Ga2SbAs (Pmn21), (120) surface by r2SCAN meta-GGA -> ionization potential 4.90 eV
germanium(II) bromide (P42/mnm), (101) slab by r2SCAN meta-GGA -> ionization potential 5.73 eV
K2ZnSn (Cmcm), (100) slab by r2SCAN meta-GGA -> ionization potential 1.83 eV
rock-salt magnesium monosulfide (Fm-3m), (100) slab by r2SCAN meta-GGA -> ionization potential 5.72 eV
carborundum (Pnnm), (010) slab by r2SCAN meta-GGA -> ionization potential 5.72 eV [lab value: SiC (phase not stated): ionisation energy 6.46 eV (p-type; sum of electron affinity and band gap)]
PbSn3O8 (R-3), (02-21) slab by r²SCAN+rVV10 -> ionization potential 7.80 eV
HgNiO2 (R-3m), (01-12) slab by r²SCAN+U -> ionization potential 5.27 eV
Cs2RbBiTe3 (Pnma), (101) surface by r²SCAN+rVV10 -> ionization potential 3.97 eV
KZn4As2P (P4/mmm), (001) slab by r2SCAN meta-GGA -> ionization potential 1.96 eV
SrCaAuBi (P4/nmm), (101) slab by r2SCAN meta-GGA -> ionization potential 3.18 eV
ZnSnO2 (Pca21), (010) slab by r²SCAN+rVV10 -> ionization potential 5.64 eV
Cu2MnSnO4 (P2/m), (11-1) slab by r²SCAN+U -> ionization potential 4.85 eV
parsonsite (Pb2UO2(PO4)2), (010) slab by r2SCAN meta-GGA -> ionization potential 6.76 eV
AuIn5Te8 (P-42m), (001) slab by r²SCAN+rVV10 -> ionization potential 5.27 eV
Ca2CrRe2O12 (Pba2), (110) surface, no spin by r2SCAN meta-GGA -> ionization potential 7.33 eV
SbB3N3 (P-3), (0001) slab by r²SCAN+rVV10 -> ionization potential 4.99 eV